TaMo15 (Pm-3m), Nb substituting for Mo (site 2 of 4), 1 in 30 | SOGGA | average DOS within approximately ±0.4 eV of the Fermi level: 0.575 states/eV per atom
ZrPt2Ag (I4/mmm, #139) | HSE03 | average DOS within approximately ±0.4 eV of the Fermi level: 0.318 states/eV per atom
AgZn2MnS4 (I-42m, #121), Al-for-Zn substitution (AlZn), 1-in-8 replacement | MACE-MPA-0 (machine-learned potential) | substitutional energy: -1.41 eV
Hf4NbC5 (I4/m, #87) | mBEEF (remark: doubtful: it includes the strain energy of another functional's geometry) | enthalpy of formation: -0.98 eV atom⁻¹
SnSi3CGe3 (Amm2, #38), (010) facet, slab thickness = 20.6 Å | r2SCAN meta-GGA | calculated bandgap energy: 0.00 eV
Ag2In2GeO6 (C2/m, #12), (110) facet, slab thickness = 9.4 Å | GGA-PBEsol | surface formation energy: 0.99 J/m²
ordered PbS0.5Se0.5 (I41/amd, #141), (110) facet, slab thickness = 8.5 Å | DFT-LDA | electron affinity: 3.78 eV
Ru4Ir4Co (I4/mmm, #139) | GGA-PBEsol (remark: without LO-TO splitting) | top zone-centre optical mode: 246 cm-1
Li2MgRuO4 (P2/m, #10), neutral Li interstitial (Li_i), supercell of 32 atoms | HSE06 hybrid DFT (remark: doubtful) | calculated widest gap in the density of states around EF: 1.664 eV
MgMn2F6 (R-3, #148), (0001) facet, slab thickness = 10.1 Å | r2SCAN+rVV10 | ionization potential (IP): 6.43 eV
ordered BaTe0.25Se0.75 (Im-3m, #229) | MS-PBEl | enthalpy of formation: -1.88 eV atom⁻¹
SrCaMgP2 (Cmc21, #36) | GGA-PBEsol | enthalpy of formation: -1.09 eV atom⁻¹